Simulation summary

Crystal; Case; Theory; Remark; Nearest-neighbour P–Rh spacing (minimum) [Å]; Bader charge qB of the P impurity [e]; Extra boundary-normal displacement of the grains compared with the clean boundary (positive = expansion) [Å]
phosphorus at a Σ5 coincidence-site-lattice symmetric tilt boundary in fcc Rh, (310) plane and [001] tilt axis; interstitial, 4.38 solute atoms/nm²; r2SCAN; the solute changed the boundary's structure; 2.23; 0.12; 0.38